Simulation summary

tetragonal (P42/nmc) ZrO2 with Ga on 3.12% of the cation sites, Sc on 3.12% of the cation sites and compensating vacancies on 1.56% of the O sites, stress-free, one quasi-random Zr30GaScO63 cell by r2SCAN+rVV10 => volume per cation site 33.34 Å³
Zn and Ge co-doped wurtzite AlN (12.5% and 12.5% of cation sites, respectively), stress-free, Al36Zn6Ge6N48 SQS supercell, one configuration by r2SCAN+rVV10 => volume per cation site 21.28 Å³, c/a ratio 1.613, mean internal parameter u 0.3798
antipolar orthorhombic (Pbca) ZrO2 with Mg on 9.38% of the cation sites and compensating vacancies on 4.69% of the O sites, stress-free, one quasi-random Zr29Mg3O61 cell by r2SCAN+rVV10 => volume per cation site 33.49 Å³
tetragonal (P42/nmc) Hf0.5Zr0.5O2 with Al on 12.5% of the cation sites, Si on 6.25% of the cation sites and compensating vacancies on 3.12% of the O sites, stress-free, one quasi-random Hf13Zr13Al4Si2O62 cell by r2SCAN+rVV10 (remark: the tetragonal cell is distorted, and is tetragonal only on average) => volume per cation site 32.74 Å³
Si-substituted ZrO2 with the tetragonal P42/nmc structure and an Si cation fraction of 6.25%, lattice-matched to the polar phase's (001) plane under +2% biaxial strain, own minimum-energy orientation, cation disorder from a single Zr30Si2O64 SQS by r2SCAN+rVV10 (remark: the tetragonal cell is distorted, and is tetragonal only on average) => volume per cation site 34.77 Å³, mean in-plane stress (positive if tensile) 6.4 GPa
tetragonal (P42/nmc) Hf0.5Zr0.5O2 with Ba on 3.12% of the cation sites and compensating vacancies on 1.56% of the O sites, clamped to the polar phase's (111) plane at -1% biaxial strain, in its own lowest orientation, one quasi-random Zr16Hf15BaO63 cell by r2SCAN+rVV10 (remark: the tetragonal cell is distorted, and is tetragonal only on average) => volume per cation site 33.62 Å³, mean in-plane stress (positive if tensile) -1.4 GPa
charge-compensated Gd-doped tetragonal HfO2 (P42/nmc) with Gd on 6.25% of cation sites and vacancies on 1.56% of O sites, lattice-matched to the polar phase's (111) plane under +2% biaxial strain, own minimum-energy orientation, cation disorder from a single Hf30Gd2O63 SQS by r2SCAN+rVV10 (remark: the tetragonal cell is distorted, and is tetragonal only on average) => volume per cation site 33.84 Å³, mean in-plane stress (positive if tensile) 2.2 GPa
w-AlN:La with La at 8.33% of cation sites, (0001) film, 0% biaxial strain, Al44La4N48 SQS cell, homogeneous polarization switching via the h-BN-like structure by r2SCAN+rVV10 => volume per cation site (at the transition state) 20.82 Å³, c/a ratio (at the transition state) 1.496, calculated band gap (at the transition state) 3.0 eV
vacancy-compensated Ga-doped Hf0.5Zr0.5O2 in the antipolar Pbca structure, 6.25% Ga on cation sites, 1.56% V_O on O sites, lattice-matched to the polar phase's (001) plane under -3% biaxial strain, own minimum-energy orientation, cation disorder from a single Hf15Zr15Ga2O63 SQS by r2SCAN+rVV10 => volume per cation site 32.65 Å³, mean in-plane stress (positive if tensile) -3.8 GPa
polar orthorhombic (Pca21) ZrO2 with La on 6.25% of the cation sites, Ge on 3.12% of the cation sites and compensating vacancies on 1.56% of the O sites, stress-free, one quasi-random Zr29La2GeO63 cell, lowest unconstrained path found for polarization reversal in 32 formula units by r2SCAN+rVV10 => volume per cation site (at the transition state) 34.59 Å³, calculated band gap (at the transition state) 4.2 eV
wurtzite GaN with Ca on 12.5% of the cation sites and Hf on 12.5% of the cation sites, stress-free, one quasi-random Ga36Ca6Hf6N48 cell by r2SCAN+rVV10 => volume per cation site 24.89 Å³, c/a ratio 1.585, mean internal parameter u 0.3843
charge-compensated Sr-doped tetragonal Hf0.5Zr0.5O2 (P42/nmc) with Sr on 3.12% of cation sites and vacancies on 1.56% of O sites, lattice-matched to the polar phase's (111) plane under +3% biaxial strain, own minimum-energy orientation, cation disorder from a single Zr16Hf15SrO63 SQS by r2SCAN+rVV10 (remark: the tetragonal cell is distorted, and is tetragonal only on average) => volume per cation site 34.45 Å³, mean in-plane stress (positive if tensile) 3.5 GPa
w-GaN:In with In at 4.17% of cation sites, zero stress, single Ga46In2N48 SQS, lowest-energy unconstrained switching path found, 48 f.u. reversed by r2SCAN+rVV10 => volume per cation site (at the transition state) 23.53 Å³, c/a ratio (at the transition state) 1.651, calculated band gap (at the transition state) 2.1 eV
planar-constrained hexagonal h-AlN with 8.33% of the cations replaced by B, wz (0001) in-plane lattice, ε∥ = 0%, 1 SQS, Al44B4N48 by r2SCAN+rVV10 => volume per cation site 18.54 Å³, c/a ratio 1.492, mean in-plane stress (positive if tensile) -26.2 GPa
polar orthorhombic (Pca21) Hf0.5Zr0.5O2 with Gd on 6.25% of the cation sites and compensating vacancies on 1.56% of the O sites, (111) film at -1% biaxial strain, one quasi-random Hf15Zr15Gd2O63 cell, uniform polarization reversal with oxygen crossing the cation planes, through Pbcm by r2SCAN+rVV10 (remark: 4f levels left out) => volume per cation site (at the transition state) 33.05 Å³, calculated band gap (at the transition state) 3.9 eV
Al/Ta co-substituted Pca2₁ HfO2 (Al on 3.12% of cation sites, Ta on 3.12% of cation sites), stress-free, single Hf30AlTaO64 special quasirandom structure, collective polarization reversal through the nonpolar tetragonal intermediate by r2SCAN+rVV10 (remark: the tetragonal structure is distorted) => volume per cation site (at the transition state) 33.21 Å³, calculated band gap (at the transition state) 4.4 eV
rock salt Al0.67Sc0.33N with Si on 12.5% of the cation sites and compensating vacancies on 4.17% of the cation sites, stress-free, one quasi-random Al24Sc16Si6N48 cell by r2SCAN+rVV10 => volume per cation site 18.51 Å³
Zn and Ta co-doped wurtzite GaN (8.33% and 4.17% of cation sites, respectively), zero pressure, single Ga42Zn4Ta2N48 SQS realization, uniform (no nucleation or domain walls) switching through the layered hexagonal structure by r2SCAN+rVV10 => volume per cation site (at the transition state) 22.50 Å³, c/a ratio (at the transition state) 1.425, calculated band gap (at the transition state) 1.8 eV
Zn and Mo co-doped wurtzite AlN (37.5% and 12.5% of cation sites, respectively), stress-free, Al24Zn18Mo6N48 SQS supercell, one configuration by r2SCAN+rVV10 (remark: only r2SCAN+rVV10 found the lowest electronic state; an electronic state is unsure) => volume per cation site 22.64 Å³, c/a ratio 1.593, mean internal parameter u 0.3864
monoclinic (P21/c) Hf0.5Zr0.5O2 with Ti on 6.25% of the cation sites, clamped to the polar phase's (111) plane at 0% biaxial strain, in its own lowest orientation, one quasi-random Hf15Zr15Ti2O64 cell by r2SCAN+rVV10 (remark: the monoclinic phase is strongly distorted) => volume per cation site 34.98 Å³, mean in-plane stress (positive if tensile) 2.8 GPa
Hf0.5Zr0.5O2:Mg (Pca2₁, 6.25% cation-site substitution, 3.12% of O sites vacant for charge balance), stress-free, Hf15Zr15Mg2O62 SQS supercell, one configuration by r2SCAN+rVV10 => volume per cation site 33.43 Å³, mean polar displacement of the anions from their fluorite sites 0.244 Å
polar orthorhombic (Pca21) HfO2 with Ce on 6.25% of the cation sites, (001) film, -2% biaxial strain, one Hf30Ce2O64 SQS by r2SCAN+rVV10 => volume per cation site 32.73 Å³, mean polar displacement of the anions from their fluorite sites 0.291 Å, mean in-plane stress (positive if tensile) -10.2 GPa
ZrO2:Zn (Pca2₁, 6.25% cation-site substitution, 3.12% of O sites vacant for charge balance), zero stress, single Zr30Zn2O62 SQS, lowest-energy unconstrained switching path found, 32 f.u. reversed by r2SCAN+rVV10 => volume per cation site (at the transition state) 33.79 Å³, calculated band gap (at the transition state) 4.1 eV
polar orthorhombic (Pca21) HfO2 with Al on 6.25% of the cation sites and compensating vacancies on 1.56% of the O sites, (111) film at -1% biaxial strain, one quasi-random Hf30Al2O63 cell, lowest unconstrained path found for polarization reversal in 32 formula units by r2SCAN+rVV10 (remark: the saddle is unconfirmed) => volume per cation site (at the transition state) 33.66 Å³, calculated band gap (at the transition state) 4.8 eV
yttrium- and tantalum-codoped Hf0.5Zr0.5O2, space group Pbcn (No. 60), cation-site fractions 3.12% Y and 3.12% Ta, stress-free, Hf15Zr15YTaO64 SQS supercell, one configuration by r2SCAN+rVV10 => volume per cation site 36.72 Å³
HfO2:Nb,N (Pbcn, Nb cation fraction 3.12%, N anion fraction 1.56%), stress-free, Hf31NbO63N SQS supercell, one configuration by r2SCAN+rVV10 => volume per cation site 36.38 Å³
tetragonal P42/nmc phase of Hf0.5Zr0.5O2 with Mo substituting on 12.5% of the cation sublattice, charge-balanced by vacancies on 6.25% of the cation sites, stress-free, Zr14Hf12Mo4O64 SQS supercell, one configuration by r2SCAN+rVV10 (remark: the tetragonal cell is distorted, and is tetragonal only on average) => volume per cation site 33.74 Å³
layered hexagonal (held flat) GaN with Mg on 16.7% of the cation sites and Nb on 8.33% of the cation sites, stress-free, one quasi-random Ga36Mg8Nb4N48 cell by r2SCAN+rVV10 => volume per cation site 22.57 Å³, c/a ratio 1.349
ZB GaN containing 12.5% zinc and 12.5% titanium (cation basis), stress-free, Ga36Zn6Ti6N48 SQS supercell, one configuration by r2SCAN+rVV10 => volume per cation site 22.97 Å³
P42/nmc tetragonal modification of HfO2, pinned to the (111) surface mesh of the polar phase at -3% biaxial strain, own lowest-energy film orientation by r2SCAN+rVV10 (remark: the tetragonal cell is distorted, and is tetragonal only on average) => volume per cation site 34.62 Å³, mean in-plane stress (positive if tensile) 3.7 GPa
B and Y co-doped wurtzite AlN (12.5% and 12.5% of cation sites, respectively), zero stress, single Al36B6Y6N48 SQS, lowest-energy unconstrained switching path found, 48 f.u. reversed by r2SCAN+rVV10 => volume per cation site (at the transition state) 22.30 Å³, c/a ratio (at the transition state) 1.641, calculated band gap (at the transition state) 3.1 eV
Be and Sn co-doped wurtzite GaN (16.7% and 16.7% of cation sites, respectively), zero pressure, single Ga32Be8Sn8N48 SQS realization, uniform (no nucleation or domain walls) switching through the layered hexagonal structure by r2SCAN+rVV10 => volume per cation site (at the transition state) 22.59 Å³, c/a ratio (at the transition state) 1.492, calculated band gap (at the transition state) 0.8 eV